CaCd5O6 (#189) was studied in DFT-PBEsol, where its formation energy from the elements equals -1.36 eV/atom.
Within DFT-PBE, CeTi2Si2Sb (P4mm) is found to have a formation energy from the elements of -0.41 eV/atom.
TiSi2O6 (#21) was studied in DFT-PBEsol, where its formation energy from the elements equals -2.83 eV/atom.
ordered In0.4Ga0.2Al0.4P (#160) was studied in WC (remark: doubtful: it includes the strain energy of another functional's geometry), where its formation energy from the elements equals -0.37 eV/atom.